DFT results

the gas-phase dissociative ionization e⁻ + BH2Et → BH2⁺ + C2H5 + 2 e⁻ was studied in B2GP-PLYP-D3(BJ)//ωB97X-D3(BJ) (remark: not checked against measurements), where its thermochemical threshold energy at 0 K equals 12.45 eV.
Within transition-state theory on HSE06-D3(BJ)//r²SCAN+rVV10, the reaction O-H* + Hf(NMe2)4 → O-Hf(NMe2)3* + HNMe2 (Hf(NMe2)4 = tetrakis(dimethylamido)hafnium) at a full inhibitor layer of trimethoxy(phenyl)silane (bound by SiPh(OMe)3 + H* → SiC8H11O2* + CH4O; 2.1 per nm²) on amorphous SiO2 surface with an OH density of 4.1 nm⁻² (1.45 nm² supercell, gas pressure 10 Pa) (remark: not checked against measurements; one patch of a glass that a learned potential made; the slab has a lower form; the top may be a constrained point on the way into the layer; with estimated vibrations) is found to have a Arrhenius activation energy of the reaction from the adsorbed state (250 °C) of 0.85 eV, a log10 of the rate constant of the reaction from the adsorbed state in s⁻¹ (250 °C) of 0.2, a log10 of the reverse rate constant in s⁻¹ (250 °C) of 3.0 and a log10 of the reaction probability per collision (250 °C) of -11.3.
An O atom (bonded to 1 Ga and 2 Zn at 1.85 to 1.94 Å) in amorphous Ga-Zn-O with Ga:Zn = 1:1 (defect-free, melt-quenched sample 1) was studied in r²SCAN with semicore states (remark: such values missed their lab check; a learned potential made the glass), where its quadrupole coupling C_Q of ¹⁷O equals -4.23 MHz.
Within r2SCAN, an O atom (bonded to 3 Ga; 2.75 Å from the defect) at an O vacancy holding two H (charge 0; as two H on metals; the missing O was bonded to 3 Ga; nearest metals Ga at 1.8 Å, Ga at 1.8 Å, Ga at 2.5 Å, Ga at 3.1 Å and Ga at 3.5 Å) in amorphous Ga2O3 (remark: such values missed their lab check; a learned potential made the glass) is found to have a quadrupole coupling C_Q of ¹⁷O of 6.37 MHz and a field-gradient asymmetry η of 0.55.
Within harmonic transition-state theory on optB88-vdW//rev-vdW-DF2, CCHCCHCHO* dissociation to CCHCCHCO* + H* at the (0001) surface of ruthenium (remark: the same calculation in rev-vdW-DF2 missed its lab check on barriers) is found to have a log10 of the forward rate constant in s⁻¹ (200 °C) of 11.5, a log10 of the forward rate constant in s⁻¹ (300 °C) of 11.7, a log10 of the forward rate constant in s⁻¹ (400 °C) of 11.9 and a log10 of the backward rate constant in s⁻¹ (300 °C, per site at unit coverages) of 8.4.
gaseous HfCl3(NiPr2) (name: trichloro(diisopropylamido)hafnium) was studied in binary-encounter-Bethe (BEB) theory on Hartree-Fock orbitals with an ωB97M-V threshold (remark: not checked against measurements; Hartree-Fock's electronic state may differ from DFT's), where its total electron-impact ionization cross section at 70 eV equals 29.4 Å², its total electron-impact ionization cross section at 100 eV equals 28.7 Å², its total electron-impact ionization cross section at 200 eV equals 22.8 Å², its total electron-impact ionization cross section at 500 eV equals 13.4 Å² and its total electron-impact ionization cross section at 1000 eV equals 8.08 Å².
A Cl atom (bonded to Si, and to Al of the surface; one of 2 alike) of intact adsorbed SiH2Cl2 on bare α-Al2O3(0001) (coverage 0.73 per nm²) was studied in r²SCAN ΔSCF on r²SCAN+rVV10 geometries (remark: its lab check passed, but had no case like this; at best metastable, as a reacted form is lower), where its core-level Cl 2p3/2 binding energy (from the vacuum level of the adsorbate-free surface, calibrated to one measured line) equals 206.62 eV.
Within LC-ωPBE-D3(BJ)/SMD//B3LYP-D4, the cleavage of the Si–O bond by aqueous H2PO4⁻ in the Si(OSiH3)2(OH)-OSiH3 cluster model of SiO2 (3 additional explicit water molecules, 1 M etchant, associative mechanism) (remark: this method missed its lab check) is found to have a Gibbs energy of the reactant complex relative to the separated reactants (25 °C) of 7.0 kJ/mol, a Gibbs energy of the first transition state relative to the separated reactants (Si-O forms, 25 °C) of 45.9 kJ/mol, a Gibbs energy of the intermediate relative to the separated reactants (adduct, 25 °C) of 32.7 kJ/mol, a Gibbs energy of the second transition state relative to the separated reactants (Si-O breaks and H transfer, 25 °C) of 54.7 kJ/mol and a Gibbs energy of the product complex relative to the separated reactants (25 °C) of 20.6 kJ/mol.
A Rh interstitial in RhSi (space group P213) was studied in RPBE (remark: not checked against measurements), where its effective formation energy (stoichiometric crystal at 300 °C) equals 3.74 eV.
the gas-phase dissociative ionization e⁻ + 4-MeOC6H4NH2 → C6H6N⁺ (SMILES Nc1cc[c]cc1) + OCH3 + 2 e⁻ (parent molecule: 4-methoxyaniline) was studied in r²SCAN-D4//ωB97X-D3(BJ), where its thermochemical threshold energy at 0 K equals 11.44 eV.
the aqueous cleavage of the Si-N bond of Si(NH2)3-NHSi(CH3)3 (a cluster model of SiCN) by water (helped by H3PO4) (3 further explicit waters, etchant at 1 mol/L, associative path) was studied in r²SCAN-D4/SMD//B3LYP-D4 (remark: this method missed its lab check; the vibrations don't confirm a saddle), where its Gibbs energy of the fifth transition state relative to the separated reactants (H transfer, 25 °C) equals -24.6 kJ/mol.
the triply charged cation [Ir(NH3)5(H2O)]³⁺ in water (octahedral coordination, spin singlet) was studied in B3LYP-D4/C-PCM with no outer waters, where its O-H bond length of the most positive H equals 0.974 Å, its zero-point energy equals 592.4 kJ/mol and its coordination number of Ir equals 6.
Within r²SCAN+rVV10, SiH4 adsorbed on the clean adatom–rest-atom reconstructed Ge(111)-(2×2) surface (adsorbed as the whole molecule, 0.60 per square nanometre) is found to have a shortest nonbonded distance from adsorbate H to surface Ge of 3.02 Å and a largest change in Si-H bond length on adsorption of 0.005 Å.
Within rev-vdW-DF2, PF2 adsorbed on Al/Co-terminated CoAl(110) is found to have a net Bader charge on the adsorbate of -0.47 e, a work function change on adsorption (one adsorbate per 0.91 nm²) of 0.35 eV and a highest harmonic wavenumber of the adsorbate of 766 cm-1.
Si-N bond scission by aqueous HCl in Si(NH2)3-NH2 (a model cluster for Si3N4) (3 additional explicit water molecules, 1 M preassociated etchant, direct pathway without adduct formation) was studied in ωB97M-V/SMD//B3LYP-D4 (remark: this method missed its lab check), where its Gibbs energy of the reactant complex relative to the separated reactants (25 °C) equals -38.2 kJ/mol, its Gibbs energy of the transition state relative to the separated reactants (Si-Cl forms and Si-N breaks, 25 °C) equals 11.3 kJ/mol and its Gibbs energy of the product complex relative to the separated reactants (25 °C) equals -57.2 kJ/mol.
A Zn atom (bonded to 5 O; to 4 O without the defect; 3.80 Å from the defect) at interstitial H (charge -1; as a hydroxyl; nearest metals In at 2.5 Å, In at 2.6 Å, In at 2.6 Å, In at 2.7 Å and Zn at 3.4 Å) in a-InGaZnO (In:Ga:Zn = 5:1:3) was studied in LAK on r²SCAN geometries (remark: such values missed their lab check; a learned potential made the glass; it may ionize in a larger cell; metals trap two of the electrons, and in HSE06 such forms are almost never as stable as charge +1; includes a lasting rearrangement of the glass), where its quadrupole coupling C_Q of ⁶⁷Zn equals 12.0 MHz.
a bilayer of α-In2Se3-type Ga2S3 (fourfold side down) in AbBcA CbBaC stacking (sites lettered from the bottom, anions in capitals) was studied in r²SCAN+rVV10, where its interlayer spacing between the facing atomic planes equals 3.175 Å, its interlayer shear mode of rigid layers equals 15.3 cm-1 and its interlayer breathing mode of rigid layers equals 28.2 cm-1.
O vacancy in a-InGaZnO4 (quench rate 270 K/ps) (mean value over the sites) was studied in HSE06 + transition-state theory with r²SCAN prefactors (remark: a learned potential made the glass; not checked against measurements), where its log10 of the lowest-barrier hop's rate per second (charge +2, the vacancy moves, at 100 °C) equals 3.3, its log10 of the lowest-barrier hop's rate per second (charge +2, the vacancy moves, at 250 °C) equals 6.0 and its log10 of the lowest-barrier hop's rate per second (charge +2, the vacancy moves, at 400 °C) equals 7.5.
Within rev-vdW-DF2, cyclo[CCCH2CHCHCCHCH] adsorbed on Rh(111) is found to have a shortest bond from adsorbate C to surface Rh of 1.98 Å and a longest C-C bond length within the adsorbate of 1.54 Å.
Within CCSD(T)//ωB97X-D3(BJ), the gas-phase EI fragmentation SnFI + e⁻ → [SnI]⁺ + F + 2e⁻ (remark: not checked against measurements) is found to have a thermochemical threshold energy at 0 K of 11.95 eV.
Within r2SCAN, a Si–O defect pair (Si_N–O_i) in β-N4Si3 (lowest-energy structure taken separately for each charge) (remark: not checked against measurements) is found to have a relaxation volume (charge -1, Fermi level at the valence band top) of 16.4 Å³, a relaxation volume (charge -1, Fermi level at the conduction band bottom) of 14.1 Å³, a slope of the formation energy with tensile biaxial strain in the (001) plane (charge -1, Fermi level at the valence band top) of -306 meV/%, a slope of the formation energy with tensile strain under uniaxial stress along [100] (charge -1, Fermi level at the valence band top, minimum over orientations) of -110 meV/% and a slope of the formation energy with tensile strain under uniaxial stress along [100] (charge -1, Fermi level at the valence band top, maximum over orientations) of -76 meV/%.
Si-doped t-HfO2 (P42/nmc, 12.5% cation substitution, dopants clustered on adjacent sites) (supercell of Hf28Si4O64, σij = 0 for all components) was studied in HSE06 on r²SCAN+rVV10 geometries (remark: the same calculation in r2SCAN+rVV10 missed its lab check; the monoclinic phase is strongly distorted; the tetragonal cell is distorted, and is tetragonal only on average), where its energy relative to the monoclinic phase equals 10.9 meV per formula unit.
Within RPBE, Al on Si's site in Ni2Si (space group Pnma) (remark: not checked against measurements) is found to have a formation energy relative to that of Al's most stable site (extreme Ni-rich limit, where a native defect costs no energy) of 0.00 eV, a formation energy relative to that of Al's most stable site (extreme Si-rich limit, where a native defect costs no energy) of 0.80 eV and a formation energy relative to that of Al's most stable site (chemical potentials midway between their two extremes) of 0.00 eV.
Within r2SCAN, interstitial O at the coincidence interface of Si-terminated NiSi2(111) with Ti-terminated TiN(111) (one solute atom per 0.88 nm², matched at 7:12 surface cells, rotated by 10.9°, TiN strained by -2.8% and -2.8%) (remark: this method missed its lab check; an idealized interface, with no sites tried inside the TiN; the conductor would break within itself first) is found to have a Rice-Wang change in the work of separation per solute atom (negative if embrittling) (solute on the NiSi2 fracture surface) of 0.58 eV and a change in the work of separation per area (solute on the NiSi2 fracture surface) of 0.11 J/m².
wurtzite AlN alloyed with Y at 16.7% of the cation sites (fully relaxed, one Al40Y8N48 SQS, lowest unconstrained polarization switching pathway found for 48 f.u.) was studied in LDA (remark: not checked against measurements), where its switching barrier equals 63.1 meV per formula unit.
The reaction O-H* + Ti(NMe2)4 → O-Ti(NMe2)3* + HNMe2 (Ti(NMe2)4 = tetrakis(dimethylamido)titanium) on amorphous HfO2 with 6.7 OH per nm² (1.19 nm² cell) was studied in ωB97M-V//r²SCAN+rVV10 (remark: not checked against measurements; one patch of a glass that a learned potential made; other bonds change too), where its reaction energy (from the separated reactants to the adsorbed products) equals -2.71 eV, its reaction energy (from the separated reactants to the separated products) equals -1.80 eV and its desorption energy of the gaseous product equals 0.91 eV.
Within r²SCAN+rVV10, KNbO3 crystallized in a perovskite lattice ((001) film at +2% biaxial strain, space group Amm2) (remark: not checked against measurements) is found to have a strain energy relative to the stress-free cell of 19.1 meV per formula unit and a mean in-plane stress (positive if tensile) of 2.8 GPa.
CH3 adlayer on the Al/Ni-terminated NiAl(110) surface (simulation cell of 0.94 nm² in the surface plane) was studied in rev-vdW-DF2 (remark: not checked against measurements; lies above a mixture of thinner and denser layers in rev-vdW-DF2), where its mean adsorption energy per adsorbate (negative if bound) (3.2 per nm²) equals -1.71 eV, its mean adsorption energy per adsorbate (negative if bound) (5.3 per nm²) equals -1.72 eV and its mean adsorption energy per adsorbate (negative if bound) (6.4 per nm²) equals -1.73 eV.
Reacted SiH2(NEt2)2 (split into C8H21N2Si (on Co and Si) and H (on Co)) on pristine CoSi2(111) terminated by a complete Si–Co–Si triple layer (θ = 0.91 nm⁻²) was studied in r²SCAN on r²SCAN+rVV10 geometries (remark: other products may be lower), where its work function with the adsorbate equals 3.30 eV.
the gas-phase dissociative ionization e⁻ + TiCp(OH)2 → Ti(OH)2 + Cp⁺ + 2 e⁻ was studied in PBE0-D3(BJ)//ωB97X-D3(BJ) (remark: not checked against measurements), where its thermochemical threshold energy at 0 K equals 12.21 eV.
The etch step (*NH)2(*O)Si(OH) + HF(g) + HF(g) → (*NH)(*O)SiF(OH) + *NH2 + HF(g) (HF breaking the Si-N back bond, with a second HF as the proton's relay) on a-Si2N2O (1.7 NH2 nm⁻², 3.4 OH nm⁻², 3.4 NH nm⁻²) (cleavage of the 1.73 Å bond of the Si initially coordinated by O at 1.62 and 1.66 Å and N at 1.70 and 1.73 Å, cell area 1.18 nm²) was studied in HSE06-D3(BJ)//r²SCAN+rVV10 (remark: its edge-sharing tetrahedra may be unusually reactive; one patch of a glass that a learned potential made; one site of one small amorphous model; the surface is metastable, as it has a lower form), where its calculated gap of the thin slab with its surface states (after the step, with any gaseous product gone) equals 5.09 eV, its highest occupied level of the slab (after the step, with any gaseous product gone, relative to vacuum) equals -5.99 eV and its lowest unoccupied level of the slab (after the step, with any gaseous product gone, relative to vacuum) equals -0.90 eV.
the gas-phase reaction H2O + Si(OCH3)(OSiH3)3 → CH3OH + Si(OH)(OSiH3)3 (second reactant: a molecular model of a methoxy group; surface modeled: silica) was studied in transition-state theory with Eckart tunneling on PBE0-D3(BJ)//ωB97X-D3(BJ) (remark: not checked against measurements), where its log10 of the rate constant in cm³ molecule⁻¹ s⁻¹ (100 °C, high-pressure limit) equals -27.0, its log10 of the rate constant in cm³ molecule⁻¹ s⁻¹ (200 °C, high-pressure limit) equals -24.5, its log10 of the rate constant in cm³ molecule⁻¹ s⁻¹ (300 °C, high-pressure limit) equals -22.8 and its log10 of the rate constant in cm³ molecule⁻¹ s⁻¹ (400 °C, high-pressure limit) equals -21.5.